DFT results

Al7 Ta1 in Fm$\bar{3}$m, neutral aluminum-on-tantalum antisite defect, 64-atom cell | WC | density of states N(E) averaged over approximately E$_F$ ± 0.4 eV 0.556 states/eV per atom
Au1 La1 Y1 Zn1 in F$\bar{4}$3m, neutral gold-on-zinc antisite defect, 32-atom cell | PBEsol | density of states N(E) averaged over approximately E$_F$ ± 0.4 eV 0.899 states/eV per atom
Cu1 Mg1 Sb1 in Cmc2$_1$ | HISS | density of states N(E) averaged over approximately E$_F$ ± 0.4 eV 0.061 states/eV per atom
Ru1 Ta1 Ti1 W1 in P4mm, hafnium-on-titanium substitution, 1 in 8 | HSE12 | density of states N(E) averaged over approximately E$_F$ ± 0.4 eV 0.409 states/eV per atom
Ga2 N1 V3 in P4$_1$32, carbon-on-nitrogen substitution, 1 in 4 | HSE06 | density of states N(E) averaged over approximately E$_F$ ± 0.4 eV 0.377 states/eV per atom
Pd3Sn2S2 in I213, Sb substituting for Sn, 1 in 8 | PBEsol | density of states N(E) averaged over approximately E$_F$ ± 0.4 eV 0.360 states/eV per atom
Ca1 Cu4 P2 in R$\bar{3}$m | HSE06 | density of states N(E) averaged over approximately E$_F$ ± 0.4 eV 0.110 states/eV per atom
infinite-layer CaCuO$_2$, tungsten-on-calcium substitution, 1 in 8 | r2SCAN+rVV10 | density of states N(E) averaged over approximately E$_F$ ± 0.4 eV 0.304 states/eV per atom
InAl5N3P3 in P3m1, C substituting for N (site 1 of 3), 1 in 12 | HSE06 | density of states N(E) averaged over approximately E$_F$ ± 0.4 eV 0.036 states/eV per atom
Au1 C2 S1 V4 in P$\bar{6}$m2, iron-on-vanadium substitution (site 2 of 2), 1 in 16 | PBEsol | density of states N(E) averaged over approximately E$_F$ ± 0.4 eV 0.709 states/eV per atom
Lu4PdAuCu2 in Pm | r2SCAN+SOC | density of states N(E) averaged over approximately E$_F$ ± 0.4 eV 0.618 states/eV per atom
Al6 Ga2 N7 P1 in P3m1, mercury-on-aluminum substitution (site 6 of 6), 1 in 18 | HSE06 | density of states N(E) averaged over approximately E$_F$ ± 0.4 eV 0.019 states/eV per atom
Ag12 In6 Sn1 in R$\bar{3}$, neutral tin-on-silver antisite defect (10-fold site), 38-atom cell | r2SCAN+D3(BJ) | density of states N(E) averaged over approximately E$_F$ ± 0.4 eV 0.279 states/eV per atom
Al1 Ti5 in Cmmm | PBEsol (remark: doubtful: it relaxed to a cell whose proportions differ from the given one's by over 8%) | density of states N(E) averaged over approximately E$_F$ ± 0.4 eV 1.258 states/eV per atom
B4 Mo3 V3 in C2, titanium-on-vanadium substitution (6-fold site), 1 in 9 | PBEsol | density of states N(E) averaged over approximately E$_F$ ± 0.4 eV 0.436 states/eV per atom
Al1 Ir2 Zn1 in P4/mmm | PBEsol | density of states N(E) averaged over approximately E$_F$ ± 0.4 eV 0.319 states/eV per atom
Co8 Ta1 in I4/mmm, neutral missing cobalt atom (next to 11 Co and 1 Ta), 27-atom cell | r2SCAN | density of states N(E) averaged over approximately E$_F$ ± 0.4 eV 0.867 states/eV per atom | spin polarisation of the electronic states near the Fermi level -55.35 % | total magnetic moment per cell 34.74 Bohr magnetons | highest spin magnetic moment among all atomic sites 1.793 Bohr magnetons
Be1 Cr1 Ru2 in Fm$\bar{3}$m | LDA | density of states N(E) averaged over approximately E$_F$ ± 0.4 eV 0.699 states/eV per atom
Sc5Se4 in I4/m, Te substituting for Se, 1 in 12 | r2SCAN | density of states N(E) averaged over approximately E$_F$ ± 0.4 eV 0.819 states/eV per atom
ordered Sr$_{1.5}$Ca$_{1.5}$V$_2$O$_7$ in Cmmm | HSE06 | density of states N(E) averaged over approximately E$_F$ ± 0.4 eV 0.229 states/eV per atom
Ca2 Se4 Sr1 Y1 in P2/m, neutral missing strontium atom, 32-atom cell | MS-B86bl | density of states N(E) averaged over approximately E$_F$ ± 0.4 eV 0.206 states/eV per atom
Hf2TaAu in P4/mmm, neutral Ta-on-Hf antisite, 32-atom cell | PBEsol (remark: doubtful: it relaxed to a cell whose proportions differ from the given one's by over 8%) | density of states N(E) averaged over approximately E$_F$ ± 0.4 eV 0.934 states/eV per atom
SrYGa4 in I-4m2 | mBEEF | density of states N(E) averaged over approximately E$_F$ ± 0.4 eV 0.532 states/eV per atom
Al1 Pd3 in I4/mcm, lead-on-aluminum substitution, 1 in 8 | r2SCAN | density of states N(E) averaged over approximately E$_F$ ± 0.4 eV 0.507 states/eV per atom